Er2Ir3Si [R-3m] by DFT (r2SCAN) => formation energy -1.08 eV/atom
elpasolite Cs2NaInF6 by DFT (r2SCAN) => formation energy -3.02 eV/atom
orthorhombic LaYO3 by DFT (r2SCAN) => formation energy -3.76 eV/atom
LiPaPd6 [No. 225] by DFT (r2SCAN) => formation energy -0.62 eV/atom